[harmonic transition-state theory on RPBE//rev-vdW-DF2] the reaction CHC(O)CCHO* + O* → CC(O)CCHO* + OH* on Ir(100) (remark: a lower minimum lies just before the saddle): log10 of the forward rate constant in s⁻¹ at 200 °C, per site at unit coverages = 5.8, log10 of the forward rate constant in s⁻¹ at 300 °C, per site at unit coverages = 7.1, log10 of the forward rate constant in s⁻¹ at 400 °C, per site at unit coverages = 8.0
[harmonic transition-state theory on optB88-vdW//rev-vdW-DF2] reaction CH3OH* → CH3* + OH* on Rh(211) precovered with 1.7 (MeCp) per nm², A = 1.78 nm² (remark: the same calculation in rev-vdW-DF2 missed its lab check on clean surfaces' barriers; the layer has a lower arrangement that the search missed; a lower path, on which other bonds change too, may exist): base-10 logarithm of the forward reaction rate constant in s⁻¹ at 200 °C = -3.3, base-10 logarithm of the forward reaction rate constant in s⁻¹ at 300 °C = -0.5, base-10 logarithm of the forward reaction rate constant in s⁻¹ at 400 °C = 1.5, log₁₀(k_−1/s⁻¹), reverse step, per site with θ = 1 for each reacting adsorbate, T = 300 °C = -9.2, log10 of the reactive sticking probability at 300 °C, assuming no blocking by the layer = -9.3
[harmonic transition-state theory on rev-vdW-DF2] elementary step Ru(dmpd)2* → Ru(CH3C(CH2)CHC(CH2)CH2)(dmpd)* + H* on NH-precovered Ru(10-15) (5.9 NH/nm²), 1.69 nm² cell, dmpd: 2,4-dimethylpentadienyl (remark: this method missed its lab check on clean surfaces' barriers; the layer rearranges into a higher form than its reference, and a lower one may exist; the search may have missed a lower arrangement of the layer; may be too fast, as any rise to the separated fragments isn't counted): base-10 logarithm of the forward reaction rate constant in s⁻¹ at 200 °C = 8.4, base-10 logarithm of the forward reaction rate constant in s⁻¹ at 300 °C = 9.2, base-10 logarithm of the forward reaction rate constant in s⁻¹ at 400 °C = 9.8, log10 of the reactive sticking probability at 300 °C, assuming no blocking by the layer = 0.0